UFe8Al4 (space group C2/m), neutral Al-on-Fe antisite (site 2 of 2), 26-atom cell, from the pure elements
functional: DFT-LDA
remark: doubtful: it includes the strain energy of another functional's geometry
energy of formation: -0.98 eV

Pb4SnS5 (space group C2/m), (100) surface, 12.0 Å film
functional: DFT (PBEsol)
surface energy γ: 0.43 J/m^2

Ag1 Pt4 Te8 (space group No. 119), Se atom occupying a Te lattice site (4-fold site), 1-in-16 replacement
functional: DFT (r2SCAN)
ΔE_sub: -0.03 eV

Ge3 Ni6 Ru2 Si1 (space group No. 6)
functional: DFT (r2SCAN)
density: 9.153 g cm⁻³
avg. NN distance r_NN: 2.333 angstrom
a-axis lattice constant: 5.594 angstrom
cell length b: 3.672 angstrom
c-axis lattice parameter: 7.068 angstrom
∠(a, c) of the conventional cell: 90.29 deg

ordered GaTe0.5S0.5 (space group No. 8), neutral Ga-on-S antisite (site 3 of 3), 36-site supercell, all Δμ = 0 relative to the elemental phases
functional: r2SCAN+D3(BJ)
energy of formation: 3.33 eV

Co4 Pt3(100) surface (space group No. 139), 6.6 Å thin film
functional: MACE-MPA-0 (machine-learned potential)
surface energy γ: 2.08 J/m^2

ordered InP0.5As0.5(010) surface (space group No. 26), 7.3 Å thin film
functional: HLE17
VBM depth below vacuum: 6.09 eV

MnHgC4N4S4 (space group I-4)
functional: hybrid DFT (HSE06)
calculated width of the largest electronic gap close to E_F: 3.382 eV
calculated E_gap (HOMO-LUMO): 3.382 eV
largest local magnetic moment (spin contribution): 4.476 μ_B